Computed values

With r²SCAN+rVV10 shifted to the HSE06 gap, we obtain for HfPoSe₄ (P2/m, monoclinic) a computed absorption onset relative to the band gap of 0.26 eV, a direct absorption onset at α = 10 μm⁻¹ of 2.20 eV, a direct contribution to the absorption coefficient at 589 nm of 5.3 per μm and a theoretical maximum power conversion efficiency of a 0.5 μm thick solar cell from direct absorption of 22.5 %.

With r2SCAN, we obtain for Ca2AgZn4Si3 (P-4m2) a formation energy of -0.31 eV/atom.

With HSE06, we obtain for AgMoCl₆ (P1̄, triclinic) a computed band-gap energy of 0.25 eV.

With r²SCAN+rVV10, we obtain for Cs₃Rb₃BaI₈ (R3̄m, rhombohedral) a magnitude of the Rb quadrupole coupling constant of 2.68 MHz, a highest pure quadrupole resonance frequency of rubidium of 1.39 MHz, a zz component of the Ba electric-field-gradient tensor in its principal axis system of 0.68 ×10²¹ V/m², a quadrupole asymmetry parameter for barium of 0.00, a magnitude of the Ba quadrupole coupling constant of 3.90 MHz and a highest pure quadrupole resonance frequency of barium of 1.95 MHz.

Calculations on Ti₂WGe₆ (C222, orthorhombic) with r2SCAN yield a shear modulus of 114 GPa, an elastic modulus of 271 GPa, a Poisson's ratio of 0.19, a ρ of 8.54 g/cc, a bulk modulus B of 145 GPa and a universal elastic anisotropy index of 0.10.

Calculations on CaPtCuSi₂ (I4̄m2, tetragonal) with r2SCAN yield a (ρλ)_max (worst transport axis) of 12.2 ×10⁻¹⁶ Ω m².

With r2SCAN, we obtain for RhPdPt₆ (P4/mmm, tetragonal) an atomic volume of 15.1 Å3/atom.

Calculations on RbCeMnS3 (Cmcm) with r²SCAN+rVV10 yield a magnetization M of 0.00 μB per atom.

Calculations on KLiCN2 (P2/c) with r2SCAN yield a magnitude of the N quadrupole coupling constant of 0.835 MHz and a highest pure quadrupole resonance frequency of nitrogen of 0.654 MHz.

With HSE06, we obtain for Y₂Cu₂O₅ (Pna2₁, orthorhombic) a computed smallest valence-to-conduction band separation at the same k-point of 3.64 eV.

With r2SCAN, we obtain for BaH(OH) (P4/nmm, tetragonal) an atomic volume of 14.0 Å3/atom.

Calculations on TlPb₂IrO₈ (Cmmm, orthorhombic) with r2SCAN yield a total DOS at the Fermi energy calculated with SOC of 0.06 per eV per atom.